Calculated properties

[HSE06 hybrid DFT] Ba2Ca2PBiS (I4mm): calculated band gap = 1.0 eV
[rVV10] C17H22B10 (P-1, no. 2), under 0.5 GPa pressure (remark: doubtful): electron effective mass = 4.54 electron masses
[rVV10] FeN3O3Br (P63mc, no. 186): calculated smallest direct gap = 1.161 eV
[DFT-LDA] BaCu2Sb2 (P4/nmm, no. 129) (remark: doubtful: it includes the strain energy of another functional's geometry): formation energy = -0.5 eV per atom